PBE0-D3(BJ)/SMD//B3LYP-D4 run on rupture of the Si–O bond of SiF3-OB(OH)2 (a molecular model of borosilicate glass) by the OH⁻ anion in water, 3 additional explicit water molecules, 1 M etchant, associative mechanism (remark: this method missed its lab check) finished: Gibbs free energy of the product complex relative to the separated reactants at 25 °C = -80.0 kJ/mol
ωB97M-V/SMD//B3LYP-D4 run on the aqueous cleavage of the Si-Si bond of SiH2(OH)-Si(SiH3)3 (a cluster model of silicon) by F⁻, 3 further explicit waters, etchant at 1 mol/L, associative path (remark: this method missed its lab check) finished: Gibbs free energy of the product complex relative to the separated reactants at 25 °C = -53.2 kJ/mol
r²SCAN-D4/SMD//B3LYP-D4 run on aqueous-phase Si–O bond-breaking reaction between H3PO4 and Si(OH)F2-OH, 3 additional explicit water molecules, 1 M etchant, associative mechanism (remark: this method missed its lab check) finished: Gibbs free energy of the product complex relative to the separated reactants at 25 °C = 7.4 kJ/mol
ωB97M-V/C-PCM//B3LYP-D4 run on breaking of the boron–oxygen bond of B(OH)F–OSi(OH)3, a molecular model of borosilicate glass, by solvent water, in neat water with 3 additional explicit waters, associative route (remark: this method missed its lab check) finished: Gibbs free energy of the product complex relative to the separated reactants at 25 °C = 16.0 kJ/mol